Calculated properties

r²SCAN+U predicts that Ag1 Cr1 F4 [P2₁/c, monoclinic] has a u_rms(Ag) along a at 298 K of 0.319 Å, a b-axis RMS displacement of Ag at 298 K of 0.287 Å, an rms vibrational amplitude of silver in the c direction at 298 K of 0.209 Å, a u_rms(Cr) along a at 298 K of 0.098 Å, a b-axis RMS displacement of Cr at 298 K of 0.077 Å and an rms vibrational amplitude of chromium in the c direction at 298 K of 0.076 Å.